Calculated properties

Compound, Symmetry, Case, Theory, Remark, Result
SiGe, Pmma, "-3% biaxial strain in the (010) plane, other dimensions held", PBE, -, E_strain 24.84 meV/atom; mean in-plane stress (negative in compression) -6.388 GPa
ordered GeS0.5Te0.5, P4/mmm, -, MACE-MPA-0 (machine-learned potential), -, ΔH_f -0.09 eV per atom
ordered MoSe1.5Te0.5, P3m1, "(0001) biaxial strain, ε = -2%", PBE+D3(BJ), -, wavenumber of the lowest-lying optical phonon at the Brillouin zone centre (negative if imaginary) 31.50 1/cm
BeSc2P2Te, P-6m2, -, PET-OMat-S (machine-learned potential), doubtful: the cell is unstable against strain in DFT, single-crystal elastic constant C11 81.37 GPa; single-crystal elastic constant C12 37.17 GPa; single-crystal elastic constant C13 46.70 GPa; single-crystal elastic constant C33 123.4 GPa; single-crystal elastic constant C44 -5.12 GPa